compound & system & method & remark & result \\
\hline
amorphous phase of InGaZnO4 (3 K/ps quench) & Zn atom (bonded to 4 O at 1.88 to 2.10 Å), pristine, quenched model 4 & r2SCAN & such values missed their lab check; a learned potential made the glass & C_Q(⁶⁷Zn) 34.7 MHz; η_Q 0.56 \\
one platinum atom adsorbed on a 1T-phase SnS2 monolayer & reactive adsorption included & r2SCAN+rVV10 & this method missed its lab check; it reacts with the surface, and a lower structure may well be missing & adsorption energy relative to the isolated gas-phase atom (positive = exothermic) 4.97 eV \\